DFT results

Crystal & Space group & Method & Bulk modulus [GPa] \\
\hline
CaB5O7F3 & Cmc21 & r2SCAN & 49 \\
Mn4ScN5 & Immm & r2SCAN & 197 \\
orthorhombic GdKSiO$_4$ & No. 62 & r2SCAN & 103 \\
cubic intermetallic V$_3$W & No. 225 & r2SCAN & 189 \\
GdAlTiO5 & Pbam & r2SCAN+U & 189 \\
orthorhombic Ca$_3$Sc$_3$AlSi$_2$ (calcium scandium aluminum silicide) & No. 69 & r2SCAN & 48 \\
monoclinic intermetallic PdPt$_4$Au & No. 12 & PBEsol & 247 \\
LaPd5 & P6/mmm & PBEsol & 150 \\
NaAlS2 & I-42d & r2SCAN & 39 \\
K3Na3Bi7Te14 & Pm & r2SCAN+rVV10 & 30 \\
tetragonal ScHf$_4$N$_4$ (scandium hafnium nitride) & No. 87 & r2SCAN & 222 \\
Pd7Tl & P4/mmm & r2SCAN & 166 \\
tetragonal SnPBr & No. 76 & r2SCAN+rVV10 & 21 \\
Fe2TaAl & I4/mmm & r2SCAN & 238 \\
rhombohedral Ca$_3$MoO$_6$ (calcium molybdenum oxide) & No. 146 & r2SCAN & 115 \\
monoclinic LiMg$_3$Ga$_3$Te$_8$ (lithium magnesium gallium telluride) & No. 7 & r2SCAN & 30 \\